1. ordered In0.5Ga0.5S in R3m, rhombohedral, nanosheet, 1 monolayer: DFT-LDA (remark: doubtful) ionisation energy 6.71 eV
2. ordered BiSI0.75Cl0.25 in Pm, monoclinic: PBE+D3(BJ) V/N 28.8 Å³/atom
3. LaLuN2 in P4/mmm, tetragonal: optB88-vdW highest zone-center phonon frequency of the computed cell 430.9 1/cm
4. corundum-type Ti2O3 in R-3c, rhombohedral: DFT (PBE) enthalpy of formation -2.91 eV/atom [lab value: formation enthalpy = -1520 kJ/mol (298 K)]